DFT results

a parallel bilayer of MoSe2 on WSe2 in AbA BcB stacking, sites lettered from the bottom, anions in capitals, strained to a common lattice, doped by two symmetric gates, carriers at 300 K, atoms held fixed / LDA (remark: not checked against measurements) / n_1/n_tot (layers numbered from the bottom) at electron doping n_tot = 0.3×10¹³ cm⁻²: 0.38 / n_2/n_tot (layers numbered from the bottom) at electron doping n_tot = 0.3×10¹³ cm⁻²: 0.62 / n_1/n_tot (layers numbered from the bottom) at electron doping n_tot = 1×10¹³ cm⁻²: 0.39 / n_2/n_tot (layers numbered from the bottom) at electron doping n_tot = 1×10¹³ cm⁻²: 0.61 / n_1/n_tot (layers numbered from the bottom) at electron doping n_tot = 3×10¹³ cm⁻²: 0.40 / n_2/n_tot (layers numbered from the bottom) at electron doping n_tot = 3×10¹³ cm⁻²: 0.60
a bilayer of MoSSe (Se-Mo-S from the bottom) on MoSSe (S-Mo-Se from the bottom) in AbA BcB stacking, sites lettered from the bottom, anions in capitals, doped by two symmetric gates, carriers at 300 K, atoms held fixed / LDA (remark: not checked against measurements) / n_1/n_tot (layers numbered from the bottom) at electron doping n_tot = 0.3×10¹³ cm⁻²: 0.57 / n_2/n_tot (layers numbered from the bottom) at electron doping n_tot = 0.3×10¹³ cm⁻²: 0.43 / n_1/n_tot (layers numbered from the bottom) at electron doping n_tot = 1×10¹³ cm⁻²: 0.57 / n_2/n_tot (layers numbered from the bottom) at electron doping n_tot = 1×10¹³ cm⁻²: 0.43 / n_1/n_tot (layers numbered from the bottom) at electron doping n_tot = 3×10¹³ cm⁻²: 0.56 / n_2/n_tot (layers numbered from the bottom) at electron doping n_tot = 3×10¹³ cm⁻²: 0.44
a parallel bilayer of InSe in AbbA BccB stacking, sites lettered from the bottom, anions in capitals, doped by two symmetric gates, carriers at 300 K, atoms held fixed / rev-vdW-DF2 with spin-orbit coupling (remark: not checked against measurements) / n_1/n_tot (layers numbered from the bottom) at electron doping n_tot = 0.3×10¹³ cm⁻²: 0.48 / n_2/n_tot (layers numbered from the bottom) at electron doping n_tot = 0.3×10¹³ cm⁻²: 0.52 / n_1/n_tot (layers numbered from the bottom) at electron doping n_tot = 1×10¹³ cm⁻²: 0.49 / n_2/n_tot (layers numbered from the bottom) at electron doping n_tot = 1×10¹³ cm⁻²: 0.51 / n_1/n_tot (layers numbered from the bottom) at electron doping n_tot = 3×10¹³ cm⁻²: 0.49 / n_2/n_tot (layers numbered from the bottom) at electron doping n_tot = 3×10¹³ cm⁻²: 0.51
AbA-BcB-stacked parallel H-MoTe2 bilayer, sites lettered from the bottom, anions in capitals, doped by two symmetric gates, carriers at 300 K, atoms held fixed / rev-vdW-DF2 with spin-orbit coupling (remark: not checked against measurements) / n_1/n_tot (layers numbered from the bottom) at electron doping n_tot = 0.3×10¹³ cm⁻²: 0.61 / n_2/n_tot (layers numbered from the bottom) at electron doping n_tot = 0.3×10¹³ cm⁻²: 0.39 / n_1/n_tot (layers numbered from the bottom) at electron doping n_tot = 1×10¹³ cm⁻²: 0.60 / n_2/n_tot (layers numbered from the bottom) at electron doping n_tot = 1×10¹³ cm⁻²: 0.40 / n_1/n_tot (layers numbered from the bottom) at electron doping n_tot = 3×10¹³ cm⁻²: 0.58 / n_2/n_tot (layers numbered from the bottom) at electron doping n_tot = 3×10¹³ cm⁻²: 0.42
AbBcA BaCcB-stacked bilayer In2S3 (α-In2Se3 structure) with the tetrahedral sides facing outward, sites lettered from the bottom, anions in capitals, doped by two symmetric gates, carriers at 300 K, atoms held fixed / LDA (remark: not checked against measurements) / n_1/n_tot (layers numbered from the bottom) at electron doping n_tot = 0.3×10¹³ cm⁻²: 0.49 / n_2/n_tot (layers numbered from the bottom) at electron doping n_tot = 0.3×10¹³ cm⁻²: 0.51 / n_1/n_tot (layers numbered from the bottom) at electron doping n_tot = 1×10¹³ cm⁻²: 0.49 / n_2/n_tot (layers numbered from the bottom) at electron doping n_tot = 1×10¹³ cm⁻²: 0.51 / n_1/n_tot (layers numbered from the bottom) at electron doping n_tot = 3×10¹³ cm⁻²: 0.49 / n_2/n_tot (layers numbered from the bottom) at electron doping n_tot = 3×10¹³ cm⁻²: 0.51